Calculated properties

| formula | space group | system | method | remark | result |
|---|---|---|---|---|---|
| GdZnSi | P-6m2 | - | SCAN+rVV10 | - | volume 20 Å³ per atom |
| MnFe3 | P2/m | - | DFT-LDA | - | calculated band gap 0.0 eV |
| Pb2Mg3SnS6 | P3m1, #156 | - | r²SCAN | - | volume 22 Å³ per atom |
| Cr4Al3 | I4/mmm, #139 | - | TASK | doubtful | total magnetic moment per atom 0.1 μ_B/atom |
| MgTiCl6 | R-3 | - | GGA-PBEsol | - | elastic stiffness constant C33 64.60 GPa; elastic stiffness constant C44 25.09 GPa; ν_H 0.181; isotropic aggregate V_P 4.455 km/s; S-wave velocity of the polycrystalline material 2.781 km/s; elastic-constant Debye temperature T_D 325.2 K |
| LiAu2F6 | P321, #150 | - | r²SCAN | - | crystal density 6.660 g/cm³; average nearest-neighbor distance 1.992 Å; unit-cell parameter a 5.477 Å; lattice constant c 4.941 Å; average of the 6 shortest interatomic distances from the Au site 2.160 Å |
| TiSn3SSe7 | P3m1 | -0.75% biaxial strain in the (0001) plane | HSE06+D3 | - | calculated smallest direct gap 0.920 eV; total energy per atom referenced to zero strain 1.317 meV atom⁻¹; average in-plane stress (tensile positive) -1.063 GPa |
| SnSi4 | I41/amd | on the lattice of GeSi4 | DFT-LDA | - | mean density of states in a window of roughly ±0.2 eV centred on E_F 0.037 states/eV per atom |
| HgCdSeTe | P-4m2, #115 | Pmm2-ordered, unlike-pair fraction 33% | r²SCAN | - | volume 32 Å³ per atom |
| NbMnFeGa | P-43m, #215 | - | PBEsol+DMFT | - | largest long-lived d-shell local moment in the paramagnetic state 1.759 μ_B; largest instantaneous d-shell moment m_inst 2.625 μ_B; effective mass enhancement 2.609 |
| SnSi3Se8 | C2 | - | r²SCAN | - | volume 28 Å³ per atom |
| lutetium oxide iodide | P4/nmm, #129 | constrained to the NpOI lattice | HSE06+D3(BJ) | - | calculated smallest direct gap 4.185 eV |